| crystal | method | remark | distance to the closest Mo atom at the energetically most favorable site [Å] | perpendicular height over the clean surface's highest atom, in the most favorable site [Å] | Bader charge at the lowest-energy site [e] | adatom local spin magnetic moment, magnitude, by Hirshfeld analysis at the energetically most favorable site [Bohr magnetons] |
|---|---|---|---|---|---|---|
| B adatom on Mo(211) | r2SCAN+rVV10 | the slab's magnetism may be an artefact | 2.14 | 0.58 | -0.82 | 0.00 |